{"formula": "La3WN5", "sg": "I4/mcm", "case": "holes", "xc": "r2SCAN + SOC", "remark": "The undoped crystal's own electrons and holes change the coefficient by 10 μV/K or more up to 10¹⁸ per cm³ at 900 K, and the second set's often at heavier doping and lower temperature too. Those values hang on the gap, and on giving electrons and holes the same relaxation time. r2SCAN usually makes a gap too narrow. HSE06 gives these bands a gap of 1.57 eV", "Seebeck coefficient S at T = 300 K and doping concentration 1e+18 cm⁻³ [uV/K]": 649, "Seebeck coefficient S at T = 300 K and doping concentration 1e+19 cm⁻³ [uV/K]": 452, "Seebeck coefficient S at T = 300 K and doping concentration 1e+20 cm⁻³ [uV/K]": 262, "Seebeck coefficient S at T = 300 K and doping concentration 1e+21 cm⁻³ [uV/K]": 104}
{"formula": "Bi₂BaSe₄", "sg": "Cmcm", "case": "holes", "xc": "r2SCAN + SOC", "remark": "The undoped crystal's own electrons and holes change the coefficient by 10 μV/K or more up to 10¹⁸ per cm³ at 300 K, up to 10¹⁹ at 600 K and up to 10²⁰ at 900 K, and the second set's often at heavier doping and lower temperature too. Those values, of which some even have their sign reversed, hang on the gap, and on giving electrons and holes the same relaxation time. r2SCAN usually makes a gap too narrow. HSE06 gives these bands a gap of 0.38 eV", "Seebeck coefficient S at T = 300 K and doping concentration 1e+18 cm⁻³ [uV/K]": 550, "Seebeck coefficient S at T = 300 K and doping concentration 1e+19 cm⁻³ [uV/K]": 372, "Seebeck coefficient S at T = 300 K and doping concentration 1e+20 cm⁻³ [uV/K]": 212, "Seebeck coefficient S at T = 300 K and doping concentration 1e+21 cm⁻³ [uV/K]": 66}